Calculated properties

O6Pb2TiZr (R3m, No. 160), manganese-on-zirconium substitution (Mn_{Zr}) by r²SCAN -> distance from the Mn atom to its nearest neighbour, O (charge +3) 1.67 Å, displacement of the Mn atom from the lattice site (charge +3) 0.14 Å, distance from the Mn atom to its nearest neighbour, O (charge +2) 1.64 Å, displacement of the Mn atom from the lattice site (charge +2) 0.28 Å, distance from the Mn atom to its nearest neighbour, O (charge 0) 1.85 Å, displacement of the Mn atom from the lattice site (charge 0) 0.19 Å
copper substituting for indium near the interface of amorphous HfO2 on amorphous In3GaZn2O8, 0.6 Å into the amorphous In3GaZn2O8 from interface 2, at a site bonded to 6 O by HSE (remark: one site in one model; this method missed its lab check) -> isotropic Cu-63 hyperfine coupling of the atom with the most spin (charge state +1) -335.2 MHz
[Ti(C2H6O7P2)(H2O)4]⁺(aq), octahedral, doublet, ligand bound by 2 phosphoryl O, protonated at alcohol O and phosphoryl O ×2; ligand, in any protonation state: 1-hydroxyethane-1,1-diphosphonate by B3LYP-D4/C-PCM with no outer waters -> O-H bond length of the most positive H 0.972 Å, zero-point energy 544.6 kJ/mol, coordination number of Ti 6
alpha-quartz O2Si, carbon–sodium complex (C_{O}–Na_{i}), charge 0, spin 1/2, about C1 symmetry, nucleus: O with 2 Si at 1.61 to 1.62 Å, 2.8 Å from the atom with the most spin by PBEsol on HSE06 geometries -> isotropic ¹⁷O hyperfine coupling a -8.96 MHz, axial ¹⁷O hyperfine coupling b (A∥ = a + 2b) -4.72 MHz, quadrupole coupling eQVzz/h of ¹⁷O -4.90 MHz, net spin on the atom (in its Voronoi cell) 0.029 electrons
amorphous indium zinc oxide with an atomic In:Zn ratio of 2:1, O atom (neighbours Zn at 2.02 Å (which has 4 O), In at 2.20 Å (6 O), In at 2.20 Å (5 O), In at 2.34 Å (6 O)), defect-free, quenched sample 6, 1 eV broadening, energy scale calibrated to ZnO's measured peak by r²SCAN with half a core hole (remark: such values missed their lab check; a learned potential made the glass) -> onset of the O K-edge absorption (where the cross-section reaches 0.25 Mb) 531.10 eV, centroid of the O K-edge absorption (over 528 to 548 eV) 538.19 eV, peak energy of the O K-edge absorption (1st of 3 peaks) 533.8 eV, peak energy of the O K-edge absorption (2nd of 3 peaks) 536.6 eV, peak energy of the O K-edge absorption (3rd of 3 peaks) 538.8 eV
gaseous Sb(NH2), name: amidoantimony by binary-encounter-Bethe (BEB) theory on G0W0 levels//ωB97X-D3(BJ) (remark: not checked against measurements; a ground state's spin is unsure) -> total electron-impact ionization cross section at 8 eV 0.0691 Å², total electron-impact ionization cross section at 10 eV 0.707 Å², total electron-impact ionization cross section at 12 eV 1.55 Å², total electron-impact ionization cross section at 15 eV 2.86 Å², total electron-impact ionization cross section at 20 eV 4.67 Å², total electron-impact ionization cross section at 30 eV 6.83 Å²
bare Rh(111), ordered monolayer of the carboxylic acid C13H23F3O2 (R-COOH → RCOO* + ½ H2, R = 12,12,12-trifluorododecyl), 3.22 molecules per nm², 1 per cell by BEEF-vdW on rev-vdW-DF2 geometries (remark: this kind of calculation missed its lab check; such changes were mostly too negative) -> change in work function on coating -0.61 eV
Si diffusion along the Σ5 (001) twist grain boundary in bcc Mo by RPBE (remark: the same calculation in r2SCAN missed its lab check) -> migration barrier of the pair of substitutional Si and a vacancy on Mo sites (along [310]) 1.25 eV, migration barrier of the pair of substitutional Si and a vacancy on Mo sites (along [-130]) 1.25 eV, migration barrier of the Si interstitial or interstitialcy (along [310]) 1.43 eV, migration barrier of the Si interstitial or interstitialcy (along [-130]) 1.43 eV
ferroelectric orthorhombic HfO2, nitrogen–tantalum complex (N_{O}–Ta_{Hf}), charge +2, at a 3-fold site of O, C1 symmetry, local vibrational mode: the only one by HSE06 at r²SCAN's lattice (remark: its lab check passed, but had no case like this; may lie within the host's longitudinal optical band) -> harmonic wavenumber 866 cm-1
elementary step CHCHCHCHCCH* + * → CHCHCCHCCH* + H* on Ir(100) by harmonic transition-state theory on rev-vdW-DF2 (remark: this method missed its lab check on barriers) -> log10 of the forward rate constant in s⁻¹ (200 °C) 7.7, log10 of the forward rate constant in s⁻¹ (300 °C) 8.7, log10 of the forward rate constant in s⁻¹ (400 °C) 9.4, log10 of the backward rate constant in s⁻¹ (300 °C, per site at unit coverages) 6.1
ZB AsGa, arsenic–gallium complex (As_{Ga}–Ga_{As}), charge +1, spin 1/2, about Cs symmetry, nucleus: Ga with 4 As at 2.45 to 2.47 Å, 6.17 Å from the atom with the most spin, mean of 2 alike by HSE (remark: probably depends on the cell's size; sensitive to the k-mesh; the isotropic part lacks core polarization) -> principal ⁶⁹Ga hyperfine value (smallest in size) 6.83 MHz, principal ⁶⁹Ga hyperfine value (middle in size) 7.64 MHz, principal ⁶⁹Ga hyperfine value (largest in size) 27.2 MHz
InMe3 adsorbed on Si(111), with one OH on each top Si atom, coverage 0.87 per nm², reacted: split into InC2H7O (with OH from the surface, unbound) and CH3 (on Si), 1 In-C bond opened by HSE06-D3//r²SCAN+rVV10 (remark: not checked against measurements; an idealized termination; other products may be lower) -> reactive adsorption energy from the gas (negative if exothermic) -1.13 eV